DFT results

- tin rhenium sulfide SnReS4 (Cm, monoclinic): HSE06+D3(BJ) (remark: doubtful: the cells may differ in a second way, such as a distortion that only some of them made, so their differences needn't come from the stated change) computed energy band gap 0.0 eV
- cobalt gallium selenide Co4GaSe8 (F-43m, cubic), (0 0 1)-oriented surface, 15.0 Å thick film: HSE computed energy band gap 0.0 eV
- YNi2CuGa4 (R-3m), (10-10) surface, 5.8 Å film: r²SCAN computed energy band gap 0.0 eV
- barium gold phosphide Ba2AuP (Fm-3m, cubic), (1 1 0)-oriented surface, 8.3 Å thick film: GGA-PBEsol computed energy band gap 0.3 eV